Simulation summary

α-cristobalite SiO2(101) with 4.9 single silanols per nm², O atom (in Cl3H2HfO3Si; bonded to Si and Hf) of the adsorbed product of the step Si-O-H* + HfCl4 → Si-O-HfCl3* + HCl (earlier: SiCl4 binds at O-H and loses Cl as HCl, then H2O replaces the grafted group's Cl with OH, releasing HCl (three times)), coverage 0.61 per nm²
functional: r2SCAN ΔSCF on r2SCAN+rVV10 geometries
remark: its lab check passed, but had no case like this; the product may have lower forms
O 1s core-electron binding energy (CEBE) from the adsorbate-free substrate's vacuum level on a scale anchored to one measured line: 537.26 eV
O 1s binding energy shift relative to the substrate peak: -0.71 eV
O 1s initial-state shift vs. the substrate line: -0.17 eV
final-state term of ΔEB(O 1s) relative to the substrate peak: -0.54 eV

hydroxylated (-111) face of monoclinic-phase HfO2 bearing 2.3 terminal and 2.3 bridging OH groups per square nanometer, O atom (in CH3O3S; bonded to S, and to Hf of the surface; one of 2 alike) of reacted MeSO3H (split into CH3O3S (on Hf) and H (on O)), θ = 0.76 nm⁻²
functional: r2SCAN ΔSCF on r2SCAN+rVV10 geometries
remark: its lab check passed, but had no case like this; other products may be lower
O 1s core-electron binding energy (CEBE) from the adsorbate-free substrate's vacuum level on a scale anchored to one measured line: 537.02 eV
O 1s binding energy shift relative to the substrate peak: 1.81 eV
O 1s initial-state shift vs. the substrate line: 0.71 eV
final-state term of ΔEB(O 1s) relative to the substrate peak: 1.10 eV

amorphous Al2O3 with a surface OH density of 7.2 nm⁻², surface O atom (bonded to H and 2 Al; donating an H bond to O; 2.5 Å below the adsorbate-free surface's top heavy atom) beside intact adsorbed GaMe3, θ = 0.90 nm⁻²
functional: r2SCAN ΔSCF on r2SCAN+rVV10 geometries
remark: its lab check passed, but had no case like this; one small patch, and a learned potential made the glass; the surface is metastable, as it has a lower form; a bond of the surface opens
O 1s core-electron binding energy (CEBE) from the adsorbate-free substrate's vacuum level on a scale anchored to one measured line: 537.93 eV
O 1s binding energy shift relative to the substrate peak: 1.90 eV
O 1s initial-state shift vs. the substrate line: 1.36 eV
final-state term of ΔEB(O 1s) relative to the substrate peak: 0.54 eV